Computed values

formula	symmetry	case	theory	CQ(⁶⁹Ga) [MHz]	local spin population from Voronoi analysis [electrons]
gallium(III) nitride	-	Ca_Ga-As_N complex, charge 0, spin 1/2, about C3v symmetry, nucleus: Ga with 3 N at 1.91 to 1.95 Å and 1 As at 2.28 Å, 2.28 Å from the atom with the most spin, mean of 3 alike	DD-PBE0 on HSE06 geometries	19.6	0.009
β-gallia	C2/m	Nb_Ga center, charge +1, spin 1/2, on the Ga site with 6 O at a mean 2.00 Å, about Cs symmetry, nucleus: Ga with 6 O at 1.92 to 2.08 Å, 3.12 Å from the atom with the most spin, mean of 2 alike	PBEsol on HSE06 geometries	8.15	0.020
quartz (silicon dioxide)	P3221	Sn_Si-Ga_Si complex, charge 0, spin 1/2, about C1 symmetry, nucleus: Ga with 4 O at 1.75 to 1.98 Å, part of the defect, 1.98 Å from the atom with the most spin	r²SCAN on HSE06 geometries	60.8	-0.011